[r2SCAN meta-GGA] Fe-Pt-Ni compound Fe4PtNi (Cmmm), -1.6% (001) biaxial strain: magnetic moment = 2.06 μ_B/atom
[r2SCAN+rVV10] CrAsS2 (C2/m): magnetic moment = 0.00 μ_B/atom